DFT results

Crystal, Space group, Theory, Result, observed
TlF-I, -, rev-vdW-DF2, mass density 8.48 g cm⁻³; decomposition energy (negative if stable) -205 meV atom⁻¹, TlF (α): density = 8.36 g/cm³
double perovskite IrLuBa2O6, -, DFT (r2SCAN), mass density 8.62 g cm⁻³; decomposition energy (negative if stable) -32 meV atom⁻¹; energy of cohesion 5.89 eV atom⁻¹; N(EF) 0.30 per eV per atom, -
SrTe2Br, Cmcm, DFT (r2SCAN), mass density 5.39 g cm⁻³; decomposition energy (negative if stable) 54 meV atom⁻¹; energy of cohesion 3.28 eV atom⁻¹; N(EF) 0.17 per eV per atom, -
Tl3SCl, Pnma, r²SCAN+rVV10, mass density 7.73 g cm⁻³; decomposition energy (negative if stable) 102 meV atom⁻¹; energy of cohesion 2.93 eV atom⁻¹; N(EF) 0.01 per eV per atom, -